When an isolated sheet of NbSeTe (bilayer, one layer rotated by 180°, Se at the hollow site) is calculated with r2SCAN+D3(BJ), the a-axis lattice constant is 3.575 Å, the average distance from each atom to its closest neighbor is 2.665 Å, the thickness between the outermost atoms is 10.08 Å and the distance between the centres of the two layers is 6.603 Å. We ran PBEsol on indium monobromide (InBr) [Fm-3m, #225] and found that its a-axis lattice constant is 6.489 Å, its ρ is 4.733 g/cm^3, its average distance from each atom to its closest neighbor is 3.245 Å and its avg. distance from Br to its 6 NNs is 3.245 Å. As measured, InBr (orthorhombic, Cmcm) has a density of 4.96 g/cm³ (298 K). When an isolated sheet of iron(II) chloride (FeCl$_{2}$) (bilayer, 0° twist, Cl over deeper-lying Cl) is calculated with r2SCAN+rVV10, the a-axis lattice constant is 3.496 Å, the average distance from each atom to its closest neighbor is 2.451 Å, the thickness between the outermost atoms is 8.643 Å and the distance between the centres of the two layers is 5.860 Å. When NbS [P-6m2] is calculated with r2SCAN, the a-axis lattice constant is 3.297 Å, the c is 3.313 Å, the ρ is 6.655 g/cm^3, the average distance from each atom to its closest neighbor is 2.523 Å and the avg. distance from S to its 6 NNs is 2.523 Å. As measured, it has a = 3.32, c = 3.23 Å (WC type, S-poor, in equilibrium with Nb, X-ray powder diffraction).